DFT results

monoclinic zirconia, pair made of a Ge dopant on a Zr site and a C dopant on an O site, charge -1, spin 1/2, on the O site with 4 Zr at a mean 2.21 Å, about C1 symmetry, nucleus: O with 3 Zr at 2.05 to 2.17 Å, 3.09 Å from the atom with the most spin
functional: DFT-HSE06
remark: this charge is never the stable one
net p spin on the atom (in its PAW sphere): 0.015 electrons